## WTiIr2O8 (space group Cmm2), neutral O monovacancy (site 2 of 4), 24-atom supercell, elemental reference states
GGA-PBEsol results
formation enthalpy: 3.73 eV

## Mo3VS4Te4 (space group Imm2), neutral S monovacancy (next to 2 Mo and 1 V), 24-atom supercell, elemental reference states
rVV10 results
remark: doubtful: it relaxed to a cell whose proportions differ from the given one's by over 8%
formation enthalpy: 2.65 eV

## YIn3N4 (space group Pm-3m), neutral N vacancy (next to 6 In), 32-atom cell, from the pure elements
DFT-LDA results
remark: doubtful: it includes the strain energy of another functional's geometry
formation enthalpy: 1.47 eV

## MgAg2Cu (space group I-4m2), neutral H interstitial defect, 36-atom supercell, elemental reference states
GGA-PBEsol results
formation enthalpy: 0.35 eV